Simulation summary

Compound & Symmetry & System & Functional & Remark & Result \\
\hline
VPO5 & P42/mbc & -1% uniaxial strain along [001] & r²SCAN+D3(BJ) & - & reciprocal of the direction-averaged inverse hole effective mass 4.136 m_0 \\
IrGe2 & C2/m, #12 & - & DFT-LDA & doubtful: it includes the strain energy of another functional's geometry & heat of formation -0.24 eV per atom \\